Simulation summary

| Compound | Symmetry | Case | Theory | Remark | Result |
|---|---|---|---|---|---|
| non-crystalline InGaZnO4 | - | Ga atom (bonded to 5 O; 2.97 Å from the defect) at interstitial H (charge -1; as a hydroxyl; nearest metals Ga at 2.4 Å, Ga at 2.6 Å, Zn at 2.9 Å, In at 2.9 Å and Zn at 3.0 Å) | DFT (r2SCAN) | not checked against measurements; a learned potential made the glass; it may ionize in a larger cell; metals trap two of the electrons, and in HSE06 such forms are almost never as stable as charge +1; includes a lasting rearrangement of the glass; without the cell's charged background, about 0.2 eV higher per unit of positive charge; with the core hole its sign may differ | Ga 1s binding energy shift in the initial-state approximation, relative to the Ga mean in the pristine film 0.31 eV; change in the atom's initial-state Ga 1s binding energy on introducing the defect 0.08 eV |
| Te-doped orthorhombic Pbcn Hf0.5Zr0.5O2 with 6.25% of cation sites doped | - | cell and ions relaxed to zero stress, single Hf15Zr15Te2O64 SQS cell | DFT (PBEsol) | not checked against measurements | shortest pseudocubic lattice parameter 4.967 Å; intermediate-length cell edge in the pseudocubic setting 5.216 Å; longest cell edge in the pseudocubic setting 5.699 Å |
| otherwise hydrogen-covered silicon (110) face | - | band of the bend of SiH bonded to three Si (4 modes per cell) at the reacting site after the step SiH2Cl2(g) → SiH2Cl* + Cl* (at two bonded surface atoms (bare Si and bare Si)), 1.3 nm² supercell | rev-vdW-DF2 | the product may have lower forms | intensity-weighted ⟨ν̃_harm⟩ 613 cm^-1 |
| bimolecular gas-phase addition step HI + MoO2Cl2 → MoO(OH)Cl2I | - | - | CCSD(T)//ωB97X-D3(BJ) | not checked against measurements | ΔH of reaction at 298 K 13.1 kJ mol⁻¹ |
| Al/Ta co-substituted rutile TiO2 (1 Al and 1 Ta per 8 f.u., each replacing one Ti) | - | SnO2-clamped (101) epitaxial film, most stable arrangement identified, space group P1, ideal rutile axis convention, fixed-strain monodomain values at 0 K | r²SCAN+rVV10 with PBEsol's Born charges and ε∞ | this method missed its lab check; for one orientation of the dopants; the cell is polar, so this may be a frozen ferroelectric's response; undoped rutile TiO2 comes out much too soft | relative permittivity normal to the film between −1 and +1 MV/cm 96.2; field-induced polarization perpendicular to the film at 1 MV/cm, for the stiffer field polarity 6.82 μC/cm²; energy-storage density W at 1 MV/cm normal to the film in the stiffer sense 3.21 J/cm³ |
| the gas-phase reaction Se(OEt)2 → Se(OEt) + OEt | - | - | PBE0-D3(BJ) | not checked against measurements | bond dissociation energy at 298 K (as an enthalpy) 224.8 kJ mol⁻¹; ΔS_rxn at 298 K and 1 bar 195 J/(mol K) |
| the gas-phase dissociative electron attachment e⁻ + Al(CF3)Cl → Al(CF3)⁻ + Cl | - | - | PBE0-D3(BJ)//ωB97X-D3(BJ) | not checked against measurements | Eth (thermochemical, 0 K) 2.77 eV |
| monoclinic ZrO2 | P21/c | F on O's site next to a vacancy of O, charge 0, spin 1/2, on the O site with 4 Zr at a mean 2.21 Å and the O site with 3 Zr at a mean 2.09 Å, about C1 symmetry | DD-PBE0 on HSE06 geometries | - | total fluorine spin population 0.04 electrons; total oxygen spin population 0.23 electrons; total zirconium spin population 0.73 electrons |
| Si3N4 on (001)-oriented Si | - | Si atom (bonded to 3 Si at 2.43 to 2.50 Å; 2.5 Å from the defect's centre; 2.0 Å into the Si from the interface) at a Si vacancy with added 2 H (charge -1; spin moment 1 μB; 4.3 Å into the Si from the interface) in a stack | r²SCAN ΔSCF on HSE06 geometries | atoms' shifts narrowly missed their lab check; one small model of the interface; the mean of any spin-split line; the frozen core made Si's shifts 12% too large in test molecules | change in the same atom's Si 2p binding energy on introducing the defect -1.12 eV |
| the asymmetric 27.8° grain boundary (2 -8 7)/(-10 4 1) (Σ13) in CsCl-type RuAl | - | - | DFT (r2SCAN) | not checked against measurements; a lower structure may exist | excess energy of the grain boundary per unit area 1.78 J m-2 |
| decomposition of adsorbed Ir(CH2CHCH2)(CO)2 to adsorbed Ir(CH2CHCH2)(CO) and adsorbed CO on Al/Ir-terminated IrAl(110) | - | - | RPBE//rev-vdW-DF2 | this method puts whole depositions too far uphill | ΔE_rxn (species adsorbed separately) -0.58 eV |
| β-Si3N4(10-10) slab whose bare face has undergone 2.3 (2 N → 3 O) substitutions per nm² | - | surface unit cell of 1.32 nm² | HSE06//r²SCAN+rVV10 | a rebuilt layer, which a real surface needn't reach | valence band maximum of the slab's upper half relative to vacuum -7.65 eV; E_CBM − E_vac for the slab's top half -2.91 eV |
| monoclinic (P21/c) Hf0.5Zr0.5O2 with Ce on 9.38% of the cation sites | - | stress-free, one quasi-random Zr15Hf14Ce3O64 cell | DFT (LDA) | not checked against measurements | shortest pseudocubic lattice parameter 5.116 Å; intermediate-length cell edge in the pseudocubic setting 5.190 Å; longest cell edge in the pseudocubic setting 5.267 Å |
| the gas-phase dissociative ionization e⁻ + SnMeBr → SnMe + Br⁺ + 2 e⁻ | - | - | r²SCAN-D4//ωB97X-D3(BJ) | not checked against measurements | Eth (thermochemical, 0 K) 15.32 eV |
| (010)-oriented monoclinic HfO2 between two (001)-oriented TiN electrodes with O added at an areal density of 3.7 nm⁻² | - | O atom (bonded to 1 Ti at 1.93 Å and 2 Hf at 2.13 to 2.25 Å; 3.1 Å from the defect's centre; 2.1 Å into the monoclinic HfO2(010) from the electrode's outer plane) at O on N's site (in the electrode's outer plane) in a stack | DFT (r2SCAN) | one small model of the interface | ground-state Bader charge of O -1.30 e; electron accumulation on the atom upon its core ionization, counted over bands within approx. 1 eV of the Fermi level 0.00 |
| a-SiOₓ, x = 1.75, with a single Cu interstitial | - | total charge -1, EF halfway between the band edges, sample mean over cells with the metal at each cell's lowest-energy site | DFT (r2SCAN) | not checked against measurements; the glass is a bond-switching model | solution energy with respect to elemental bulk Cu 3.77 eV; E_sol vs. isolated Cu atom -0.13 eV |
| near-interfacial V_O in an amorphous Al2O3/In3GaZn2O8 bilayer, both layers amorphous | - | distance to interface 1 = 3.2 Å, in a-Al2O3, Al coordination number 3 | DFT (r2SCAN) | one site in one model; one charge is only metastable; the same calculation in HSE06 missed its lab check | (+1/0) charge transition level above the a-In3GaZn2O8 VBM 1.91 eV |
| TiCl(ads) on Si-terminated TiSi2(111), C54 phase | - | - | rev-vdW-DF2 | this method missed its lab check | formation energy relative to Ti(s), HCl(g) and H2(g) -2.38 eV |
| vapor-phase elimination of atomic F from MnF4 to give MnF3 | - | - | PBE0-D3(BJ)//ωB97X-D3(BJ) | not checked against measurements | bond dissociation energy (BDE) at 0 K 2.29 eV |
| bilayer of α-In2Se3-type Ga2Se3 (fourfold side down) on α-In2Se3-type Ga2Se3 (fourfold side up) with its upper layer shifted 5/6 of the cell's long diagonal from AcBbA AcCbA stacking | - | sites lettered from the bottom, anions in capitals, AcBbA BaAcB is at 1/3 | r²SCAN+rVV10 | not checked against measurements | energy relative to AcBbA BaAcB stacking 39.72 meV per unit cell; interlayer distance between facing atomic planes 3.568 Å |
| ordered Hf0.5Zr0.5O2 | Pc, monoclinic | migration of the chromium interstitial, an ordered alloy, path: the lowest for long-range travel along one line, charge +3 | DFT (PBEsol) | not checked against measurements | migration energy 3.06 eV |
| porous organosilicate glass (SiCOH) with two methyl groups to three Si (modelled as Si27C18O45H54) | - | one Ne atom, at one cell's lowest site, centred 2.82 Å from the nearest atom of the undisturbed glass, closest contact Ne to H 2.83 Å, at rest | r²SCAN+rVV10 | the glass is a bond-switching model | maximum guest harmonic frequency in the frozen-host approximation 70 cm^-1; guest harm. vib. freq. (2nd highest, glass fixed) 60 cm^-1; 3rd highest harmonic normal-mode frequency of the gas species with the glass network fixed 30 cm^-1 |
| adsorbate-free cubic-phase TaN(100) with structural distortion | - | reacted HCOOH (split into CHO2 (on Ta) and H (on N)), surface concentration Γ = 0.65 nm⁻² | r²SCAN on r²SCAN+rVV10 geometries | the thin slab distorts; the surface is metastable, as it has a lower form; other products may be lower | Φ (with adsorbate) 3.04 eV |
| fluorinated β-Ga2O3(010), with 11.6 F per nm² | - | reaction Ga(HCOO)2* + F* + HCOOH(g) → Ga(HCOO)3* + HF(g) at a top Ga atom (originally bonded to 3 F and 2 O), 1.37 nm² cell | RPBE//r²SCAN+rVV10 | not checked against measurements; a state may be metastable; the surface is metastable, as it has a lower form | reaction energy of the ligand uptake step 0.60 eV |
| amorphous Al2O3 with 7.2 OH per 100 Å² of surface | - | reaction C2H6ClOSi* + H* → C2H7ClOSi at a full inhibitor layer of dichlorodimethylsilane (bound by SiMe2Cl2 + H* → SiC2H6Cl* + HCl; 3.6 per nm²), 1.11 nm² surface unit cell | transition-state theory on rev-vdW-DF2//r²SCAN+rVV10 | r2SCAN+rVV10 missed its lab check on layers' densities and losses; one patch of a glass that a learned potential made; the slab has a lower form | Arrhenius Ea of the forward reaction at 250 °C 0.49 eV; log10 k_fwd (k_fwd in s⁻¹) at 250 °C 8.0; base-10 logarithm of the reverse rate coefficient in s⁻¹ at 250 °C 12.3 |
| Ag3Sb | Pmmn, orthorhombic | structure optimized with r2SCAN, axes chosen so that b > c > a | hybrid DFT (HSE06) | - | ρλ along the a axis at constant λ 27.4 ×10⁻¹⁶ Ω m²; b-axis ρ₀λ figure of merit in the constant-mean-free-path approximation 37.4 ×10⁻¹⁶ Ω m²; ρ₀λ product along c (constant mean free path approximation) 43.3 ×10⁻¹⁶ Ω m²; product of bulk resistivity and electron mean free path ρ0λ (constant λ, conductivity averaged over directions) 34.8 ×10⁻¹⁶ Ω m² |
| reaction Cu(P(CH3)3)(Cp)* → Cu(P(CH3)3)* + (Cp)* on Al-terminated θ-CuAl2(001) | - | - | RPBE//rev-vdW-DF2 | the saddle has no imaginary mode on a rigid slab | activation energy from the adsorbed reactant 0.01 eV; transition-state energy referenced to the vapor-phase reactant -0.46 eV |
| F⁻ attack on a GeCl3-OGeH3 cluster representing GeO2 with Ge–O bond rupture in aqueous medium | - | with 3 extra explicit water molecules and 1 M etchant, via an associative route | r²SCAN-D4/SMD//B3LYP-D4 | this method missed its lab check; in ωB97M-V/SMD it lies below a neighboring minimum, so is no barrier from that side | G_rel of the 1st TS (forming Ge–F bond, 25 °C, zero at separated reactants) 40.4 kJ mol⁻¹ |
| O–H⁺ bonded proton at the (100)-plane 180° domain wall in Pca2₁ orthorhombic HfO2 | - | with the tetragonal pattern reversed and the polar layers in register, charge +1, defect at (0.25, 0.75, 0.25) of the non-polar parent's cell, 3-fold O site, one defect per 51 Å² of wall | LDA on r²SCAN+rVV10 geometries | not checked against measurements; uncorrected for its images' field, which can attract the wall | E_bind (defect–wall, positive when attractive) 0.346 eV; energy difference between the two domains (absolute value) 0.001 eV |
| O vacancy near the interface of SiO2 on a Si0.75Ge0.25(001) layer strained to the Si lattice | - | distance to interface 1 = 2.7 Å, in a-SiO2, Si coordination number 2 | DFT (r2SCAN) | one site in one model; shallow levels aren't counted | equilibrium defect charge state across the full band gap of Si0.75Ge0.25 0.00 e |
| clean W(110) | - | ordered monolayer of the thiol C11H22S (R-SH → RS* + ½ H2, R = undec-10-enyl) | r²SCAN+rVV10 on rev-vdW-DF2 geometries | not checked against measurements; a small difference, which magnifies errors | ΔE per added molecule (3.54 → 4.04 molecules/nm², ΔE < 0 favorable) -2.9 eV; ΔE per added molecule (4.04 → 4.72 molecules/nm², ΔE < 0 favorable) -3.7 eV |
| otherwise H-terminated Si(001)-(2×1) | - | reaction Ge2H6(g) → GeH3* + GeH3* (dissociative adsorption; GeH3 goes to the Si atom and GeH3 to the Ge atom) at the two atoms of one dimer (bare Si and bare Ge), surface cell area 2.36 nm² | transition-state theory on HSE06-D3(BJ)//r²SCAN+rVV10 | r2SCAN+rVV10 missed its lab check on barriers; a lower path may exist | log10(rate/s⁻¹) per free site from the gas at 1 Torr, 400 °C 1.1; log10(rate/s⁻¹) per free site from the gas at 1 Torr, 600 °C 1.3; log10(rate/s⁻¹) per free site from the gas at 1 Torr, 800 °C 1.5; log10(rate/s⁻¹) per free site from the gas at 1 Torr, 1000 °C 1.6; common logarithm of the rate constant in s⁻¹ for the adsorbed reactant to cross the barrier at 400 °C 7.3; common logarithm of the rate constant in s⁻¹ for the adsorbed reactant to cross the barrier at 600 °C 8.5 |